First-principles data

Crystal  System  Functional  Remark  Segregation energy of Y dopants from mid-film sites (negative if energetically favourable) [eV per Y]
vacuum-separated ZrO2 (101) slab containing 6 cation planes and constructed from the tetragonal structure (space group P42/nmc)  indexed on a 3.6 × 3.6 × 5.2 Å cell, bare, doped with 1 Y for Zr and 1 interstitial H per 45 Å² cell, dopants in the second cation layer  r2SCAN on r2SCAN+rVV10 geometries  the same calculation in r2SCAN+rVV10 missed its lab check; the doped film is only metastable with the dopants in the middle  -0.274
unsupported 6-cation-layer (100) slab cleaved from ferroelectric o-HfO2 (Pca21)  polar axis c, 1×2 cell, bare, doped with 1 Y for Hf and 1 interstitial H per 51 Å² cell, dopants in the outermost cation layer  LDA on r2SCAN+rVV10 geometries  the same calculation in r2SCAN+rVV10 missed its lab check; the doped film is only metastable; the doped film is only metastable with the dopants in the middle  -1.681